Simulation summary

MACE-MPA-0 (machine-learned potential) predicts that Na2InSbBr6 [R3] has a mean atomic volume of 35 Å3/atom.
GGA-PBEsol predicts that HgZn4SSe4 [#160] (+0.5% equibiaxial strain in (10-10)) has a calculated direct gap E_g,dir of 0.157 eV.
r²SCAN predicts that magnesium zinc selenide (Mg3Zn2Se5) [#119] (remark: without LO-TO splitting) has a highest phonon wavenumber at q = 0 (without LO–TO splitting) of 345 cm⁻¹.
r²SCAN gives titanium bismuth sulfide (TiBiS2) [#187] (+5.4% shear deformation between [11-20] and [0001]) a lowest ω_opt(Γ) (< 0 if imaginary) of 43.37 cm⁻¹.